Simulation summary

Formula; Space group; Case; Functional; Remark; Surface formation energy [J m-2]; observed
MgTe3; P-421m; (100) surface, 15.5 Å film; DFT (PBEsol); doubtful: the cells may differ in a second way, such as a distortion that only some of them made, so their differences needn't come from the stated change; -0.11; -
Hg2Mg; I4/mmm, #139; (100) slab, film thickness 5.9 Å; DFT (PBEsol); doubtful: it includes the strain energy of another functional's geometry; 0.67; -
Cs2F6FeNa; Fm-3m, #225; (110) slab, film thickness 6.1 Å; LDA+U; doubtful: it includes the strain energy of another functional's geometry; 0.56; -
CoAg; R-3m; (11-20) surface, 9.5 Å film; MACE-MPA-0 (machine-learned potential); -; 0.91; -
bcc Fe; Im-3m; (001) surface, 9.9 Å film; DFT (PBE); -; 2.52; Fe (δ, Im-3m): mean surface energy 2.08 J/m² (polycrystal)
Ag3Ni; Pm-3m, #221; (111) slab, film thickness 9.0 Å; WC; doubtful: it includes the strain energy of another functional's geometry; 1.17; -
GePt2Si; Pmn21, #31; (100) slab, film thickness 7.2 Å; DFT (PBEsol); -; 1.53; -
GeO4Ti; Cmmm, #65; (010) slab, film thickness 9.8 Å; BLYP; doubtful: it includes the strain energy of another functional's geometry; 0.88; -
AlB2-type MgB2; P6/mmm; (11-20) surface, 6.2 Å film; PBE+D3(BJ); doubtful: it includes the strain energy of another functional's geometry; 2.88; -
CsGaS2-mC16; -; (001) slab, film thickness 5.5 Å; vdW-DF-cx; doubtful: it includes the strain energy of another functional's geometry; 0.44; -
MgZn3S2Te2; P3m1; (11-20) surface, 10.4 Å film; PET-OMAD-S+D3(BJ) (machine-learned potential); -; 0.56; -
HfNbCN; R3m; (11-20) surface, 8.0 Å film; DFT (PBEsol); doubtful: it includes the strain energy of another functional's geometry; 3.31; -
wurtzite ZnO; P63mc; (10-10) surface, 14.2 Å film; DFT (r2SCAN); -; 1.11; -
AlGaP2; P-4m2, #115; (100) slab, film thickness 13.6 Å; PET-OMat-S (machine-learned potential); -; 0.82; -
ORb; Immm, #71; (100) slab, film thickness 12.5 Å; LAK; doubtful: it includes the strain energy of another functional's geometry; 0.50; -
C2TaY; R-3m, #166; (11-20) slab, film thickness 8.1 Å; DFT (PBE); doubtful: it includes the strain energy of another functional's geometry; 2.46; -